First-principles data

- orthorhombic Hf4Ta2O13 (space group Ima2): HSE06 volume 10.5 Å³ per atom
- KAlSi2S6 (space group P1): HSE06 theoretical least direct gap 4.41 eV
- triclinic PbSnMo2S6 (space group P1): HSE06 theoretical band gap 0.61 eV
- Ra2LuNbO6 (space group Fm-3m): r2SCAN density 8.92 g/cm³, energy above competing phases -83 meV/atom, cohesive energy 6.41 eV/atom
- orthorhombic TaRe2P2 (space group Pmm2): PBE energy of formation -0.28 eV per atom
- RbCuSb2Te4 (space group P2/m): r2SCAN+rVV10 energy of formation -0.32 eV per atom
- tetragonal Cs2AgSr2I5 (space group P4/mmm): rev-vdW-DF2 density 4.25 g/cm³, energy above competing phases 182 meV/atom
- Nb(BF4)F4 (space group P2/c): r2SCAN net moment 0.00 μB per atom
- monoclinic nitrosyl iodide (space group C2/m): r2SCAN+D4 theoretical band gap 1.09 eV
- trigonal Ag2ZrSe3 (space group P31m): r2SCAN energy of formation -0.80 eV per atom
- tetragonal La2AlO3N (space group I4mm): HSE06 energy of formation -2.88 eV per atom
- Ti2N2IF (space group P21/m): r2SCAN+rVV10 net moment 0.00 μB per atom
- orthorhombic AgSrScTe3 (space group Cmcm): r2SCAN+rVV10 bulk modulus 45 GPa
- tetragonal Sr2ScO3Cl (space group P4/nmm): r2SCAN+rVV10 bulk modulus 86 GPa
- orthorhombic Li2CdSiS4 (space group Pmn2_1): HSEsol theoretical band gap 3.86 eV [expt.: band gap = 3.76 eV (orthorhombic)]
- tetragonal BaBe2N2 (space group I4/mmm): r2SCAN+rVV10 net moment 0.00 μB per atom
- triclinic Rb5Nb4VO15 (space group P1): r2SCAN+rVV10 bulk modulus 52 GPa
- CuPt2O4 (space group P42/mmc): r2SCAN net moment 0.00 μB per atom
- Li2PdSe2 (space group Immm): r2SCAN volume 19.1 Å³ per atom
- cubic AcTe (space group Pm-3m): PBE energy of formation -1.40 eV per atom
- rhombohedral Ca2Zn2P2Te (space group R-3m): r2SCAN+rVV10 energy of formation -1.11 eV per atom
- tetragonal RbMn2PTe (space group I4mm): r2SCAN largest altermagnetic splitting 0.91 eV, mean altermagnetic splitting 0.335 eV, lead of the best altermagnetic order over the best other 2.6 meV per magnetic atom
- cubic LiMgCuGe (space group F-43m): PBE volume 14.8 Å³ per atom
- cubic NaAcPd2 (space group Fm-3m): r2SCAN energy of formation -0.44 eV per atom